DFT results

When an O vacancy (charge -2; 3.0 Å into the orthorhombic Hf0.5Zr0.5O2 from the interface; nearest its centre are Zr at 1.7 Å, Hf at 2.1 Å and Zr at 2.3 Å) in a stack of orthorhombic Hf0.5Zr0.5O2(100) on amorphous SiO2 is calculated with PBEsol on HSE06 geometries (remark: atoms' shifts narrowly missed their lab check; one small model of the interface; the alloy is an ordered stand-in), the initial-state contribution to the defect-induced O 1s binding-energy shift ΔE_B of an individual atom 2.6 Å from the defect center (algebraically higher of 2 distinct shifts at that distance) is 0.31 eV, the defect-induced O 1s BE shift without final-state effects (one atom 2.7 Å from the defect center, 3rd highest signed value of the 3 site types there) is -0.26 eV, the defect-induced initial-state O 1s binding-energy shift for one atom 2.7 Å from the defect center (2nd highest value among 3 site types at that distance) is -0.15 eV, the defect-induced O 1s BE shift without final-state effects (one atom 2.7 Å from the defect center, maximum signed value of the 3 site types there) is -0.08 eV, the defect-induced initial-state O 1s core-level shift for one atom 2.8 Å from the defect center is -0.25 eV and the defect-induced initial-state O 1s core-level shift for one atom 3.0 Å from the defect center is -0.38 eV.

When an O vacancy (charge +2; 3.2 Å into the amorphous HfO2 from the interface; nearest its centre are Hf at 2.3 Å, Hf at 2.4 Å and O at 2.5 Å) in a stack of HfO2 film on the Si(001) substrate is calculated with PBEsol on HSE06 geometries (remark: atoms' shifts narrowly missed their lab check; one small model of the interface), the initial-state contribution to the defect-induced O 1s binding-energy shift ΔE_B of an individual atom 3.2 Å from the defect center (algebraically higher of 2 distinct shifts at that distance) is 0.55 eV, the defect-induced initial-state Hf 4f binding-energy shift for one atom 3.6 Å from the defect center (lower-valued of 2 site types at that distance) is 0.53 eV, the initial-state contribution to the defect-induced Hf 4f binding-energy shift ΔE_B of an individual atom 3.6 Å from the defect center (algebraically higher of 2 distinct shifts at that distance) is 0.66 eV, the defect-induced initial-state O 1s core-level shift for one atom 3.7 Å from the defect center is 0.55 eV and the defect-induced initial-state O 1s core-level shift for one atom 4.0 Å from the defect center is 0.19 eV.

When an O vacancy (3.8 Å into the amorphous Al2O3 from the electrode's outer plane; nearest its centre are O at 1.5 Å, Al at 1.9 Å and Al at 2.2 Å) in a stack of W(110)/a-Al2O3/W(110) MIM structure with 6.2 added oxygen atoms per nm² is calculated with PBEsol on r2SCAN geometries (remark: atoms' shifts narrowly missed their lab check; one small model of the interface; the stack has a lower, rebuilt form; includes a wider rearrangement of the stack; a lower structure may be missing), the initial-state contribution to the defect-induced O 1s binding-energy shift ΔE_B of an individual atom 3.2 Å from the defect center (algebraically higher of 2 distinct shifts at that distance) is 0.44 eV, the defect-induced initial-state O 1s core-level shift for one atom 3.3 Å from the defect center is 1.12 eV, the defect-induced initial-state Al 2p core-level shift for one atom 3.3 Å from the defect center is 0.98 eV, the defect-induced initial-state O 1s binding-energy shift for one atom 3.4 Å from the defect center (lower-valued of 2 site types at that distance) is 0.30 eV and the initial-state contribution to the defect-induced O 1s binding-energy shift ΔE_B of an individual atom 3.4 Å from the defect center (algebraically higher of 2 distinct shifts at that distance) is 0.67 eV.

We ran PBEsol on HSE06 geometries on interstitial H (charge +1; 5.8 Å into the amorphous InGaZnO4 from the interface; nearest its centre are H at 0.0 Å, O at 1.0 Å and O at 1.8 Å) in a stack of amorphous InGaZnO4 capped with amorphous HfO2 (remark: atoms' shifts narrowly missed their lab check; one small model of the interface) and found that its defect-induced initial-state O 1s core-level shift for one atom 1.0 Å from the defect center is 1.65 eV, its defect-induced initial-state O 1s core-level shift for one atom 1.8 Å from the defect center is 0.50 eV, its defect-induced initial-state Zn 2p core-level shift for one atom 2.4 Å from the defect center is 0.55 eV, its defect-induced initial-state Ga 2p core-level shift for one atom 2.5 Å from the defect center is 0.27 eV, its defect-induced initial-state In 3d binding-energy shift for one atom 2.8 Å from the defect center (lower-valued of 2 site types at that distance) is 0.43 eV and its initial-state contribution to the defect-induced In 3d binding-energy shift ΔE_B of an individual atom 2.8 Å from the defect center (algebraically higher of 2 distinct shifts at that distance) is 0.56 eV.

We ran PBEsol on HSE06 geometries on an O vacancy (charge +2; 2.9 Å into the amorphous SiO2 from the interface; nearest its centre are O at 2.3 Å, Si at 2.4 Å and O at 2.5 Å) in a stack of amorphous SiO2 capped with amorphous Al2O3 (remark: atoms' shifts narrowly missed their lab check; one small model of the interface) and found that its defect-induced initial-state O 1s core-level shift for one atom 2.3 Å from the defect center is 2.34 eV, its defect-induced initial-state Si 2p core-level shift for one atom 2.4 Å from the defect center is 2.65 eV, its defect-induced initial-state O 1s core-level shift for one atom 2.5 Å from the defect center is 2.17 eV, its defect-induced initial-state O 1s core-level shift for one atom 2.6 Å from the defect center is 2.39 eV, its defect-induced initial-state Si 2p core-level shift for one atom 2.7 Å from the defect center is 1.97 eV and its defect-induced initial-state O 1s core-level shift for one atom 2.8 Å from the defect center is 1.85 eV.

We ran PBEsol on HSE06 geometries on a Ge dangling bond (backed by two Si and one Ge) (charge -1; 0.9 Å into the Si0.25Ge0.75 from the interface; nearest its centre are Ge at 0.0 Å, Si at 2.4 Å and Si at 2.5 Å) in a stack of relaxed Si0.25Ge0.75(001) capped with SiO2 (remark: atoms' shifts narrowly missed their lab check; one small model of the interface; the alloy is an ordered stand-in) and found that its defect-induced initial-state O 1s core-level shift for one atom 4.1 Å from the defect center is -0.28 eV, its defect-induced initial-state Ge 2p core-level shift for one atom 4.1 Å from the defect center is -0.29 eV and its mean initial-state Si 2p core-electron binding energy shift (ΔCEBE) induced by the defect on 2 atoms lying 4.2 Å from its centre is -0.30 eV.

We ran PBEsol on HSE06 geometries on an O vacancy (charge +2; 0.2 Å into the amorphous InGaZnO4 from the interface; nearest its centre are O at 1.7 Å, Al at 2.1 Å and Zn at 2.3 Å) in a stack of amorphous InGaZnO4 capped with amorphous Al2O3 (remark: atoms' shifts narrowly missed their lab check; one small model of the interface; includes a wider rearrangement of the stack) and found that its mean initial-state O 1s core-electron binding energy shift (ΔCEBE) induced by the defect on 2 atoms lying 2.8 Å from its centre is 0.43 eV, its defect-induced O 1s BE shift without final-state effects (one atom 2.9 Å from the defect center, 3rd highest signed value of the 3 site types there) is 0.39 eV, its defect-induced initial-state O 1s binding-energy shift for one atom 2.9 Å from the defect center (2nd highest value among 3 site types at that distance) is 0.48 eV, its defect-induced O 1s BE shift without final-state effects (one atom 2.9 Å from the defect center, maximum signed value of the 3 site types there) is 0.63 eV, its defect-induced initial-state Al 2p core-level shift for one atom 3.0 Å from the defect center is 0.32 eV and its defect-induced initial-state O 1s core-level shift for one atom 3.3 Å from the defect center is 0.36 eV.

When an O vacancy (charge +2; 1.3 Å into the amorphous SiO2 from the interface; nearest its centre are O at 2.6 Å, O at 2.7 Å and Si at 2.9 Å) in a stack of amorphous SiO2 layer on beta-Ga2O3(-201) is calculated with PBEsol on HSE06 geometries (remark: atoms' shifts narrowly missed their lab check; one small model of the interface; includes a wider rearrangement of the stack; atoms move off their sites), the defect-induced initial-state O 1s core-level shift for one atom 2.6 Å from the defect center is 0.93 eV, the defect-induced initial-state O 1s core-level shift for one atom 2.7 Å from the defect center is 1.17 eV, the defect-induced initial-state Si 2p core-level shift for one atom 2.9 Å from the defect center is 0.81 eV, the defect-induced initial-state O 1s core-level shift for one atom 3.0 Å from the defect center is 0.89 eV, the defect-induced initial-state O 1s binding-energy shift for one atom 3.1 Å from the defect center (lower-valued of 2 site types at that distance) is 0.34 eV and the initial-state ΔBE(O 1s) due to the defect (avg. of 2 atoms, higher ΔBE of 2 site types 3.1 Å from defect center) is 0.86 eV.

When an O vacancy (1.9 Å into the monoclinic HfO2(010) from the electrode's outer plane; nearest its centre are Hf at 2.0 Å, Hf at 2.0 Å and W at 2.0 Å) in a stack of W(110)–monoclinic HfO2(010)–W(110) junction with O added at an areal density of 5.6 nm⁻² is calculated with PBEsol on r2SCAN geometries (remark: atoms' shifts narrowly missed their lab check; one small model of the interface), the defect-induced initial-state O 1s core-level shift for one atom 2.9 Å from the defect center is 0.15 eV, the defect-induced initial-state W 4f core-level shift for one atom 3.0 Å from the defect center is 0.07 eV, the mean initial-state O 1s core-electron binding energy shift (ΔCEBE) induced by the defect on 2 atoms lying 3.1 Å from its centre is 0.04 eV, the defect-induced initial-state W 4f binding-energy shift for one atom 3.2 Å from the defect center (lower-valued of 2 site types at that distance) is 0.06 eV, the initial-state contribution to the defect-induced W 4f binding-energy shift ΔE_B of an individual atom 3.2 Å from the defect center (algebraically higher of 2 distinct shifts at that distance) is 0.13 eV and the mean initial-state O 1s core-electron binding energy shift (ΔCEBE) induced by the defect on 2 atoms lying 3.3 Å from its centre is -0.03 eV.

We ran PBEsol on HSE06 geometries on an O vacancy with added N (charge -1; 0.9 Å into the amorphous InGaZn4O7 from the interface; nearest its centre are N at 0.0 Å, Ga at 1.9 Å and Zn at 2.0 Å) in a stack of amorphous InGaZn4O7 capped with amorphous HfO2 (remark: atoms' shifts narrowly missed their lab check; one small model of the interface) and found that its defect-induced initial-state O 1s core-level shift for one atom 3.1 Å from the defect center is -0.24 eV, its defect-induced initial-state O 1s core-level shift for one atom 3.2 Å from the defect center is -0.06 eV, its mean initial-state O 1s core-electron binding energy shift (ΔCEBE) induced by the defect on 2 atoms lying 3.3 Å from its centre is -0.08 eV, its defect-induced initial-state Zn 2p core-level shift for one atom 3.4 Å from the defect center is -0.17 eV, its defect-induced initial-state O 1s core-level shift for one atom 3.4 Å from the defect center is -0.02 eV and its defect-induced initial-state O 1s binding-energy shift for one atom 3.5 Å from the defect center (lower-valued of 2 site types at that distance) is -0.12 eV.

When a Se vacancy (charge -2; 1.6 Å into the monolayer WSe2 from the interface; nearest its centre are W at 2.4 Å, W at 2.4 Å and W at 2.6 Å) in a stack of a-HfO2-coated WSe2 monolayer is calculated with PBEsol on HSE06+D3(BJ) geometries (remark: atoms' shifts narrowly missed their lab check; one small model of the interface), the defect-induced initial-state O 1s core-level shift for one atom 4.2 Å from the defect center is -0.19 eV.

When an O vacancy (charge 0; 0.9 Å into the amorphous SiO2 from the SiO2/HfO2 interface nearest the channel's upper face; nearest its centre are O at 2.4 Å, Hf at 2.5 Å and O at 2.5 Å) in a stack of HfO2/SiO2 bilayer on (001) silicon is calculated with PBEsol on HSE06 geometries (remark: atoms' shifts narrowly missed their lab check; one small model of the interface; includes a wider rearrangement of the stack; its carriers may lie in a trap of the stack's own; atoms move off their sites; a lower structure may be missing), the defect-induced initial-state O 1s core-level shift for one atom 2.4 Å from the defect center is 0.30 eV, the defect-induced initial-state Hf 4f core-level shift for one atom 2.5 Å from the defect center is 0.22 eV, the defect-induced initial-state O 1s core-level shift for one atom 2.5 Å from the defect center is 0.19 eV, the defect-induced initial-state O 1s core-level shift for one atom 2.8 Å from the defect center is -0.13 eV, the defect-induced initial-state Si 2p core-level shift for one atom 3.0 Å from the defect center is 0.12 eV and the defect-induced initial-state O 1s core-level shift for one atom 3.0 Å from the defect center is 0.18 eV.